compound, theory, nearest-neighbour Ni_ads–Si_surf distance [Å], shortest nickel-nickel bond from adsorbate to surface [Å], r(Ni–C) within the adsorbate [Å], r(C–O) within the adsorbate [Å]
"Ni(CO) adsorbate on NiSi2(111), Si-terminated", rev-vdW-DF2, 2.33, 2.65, 1.78, 1.15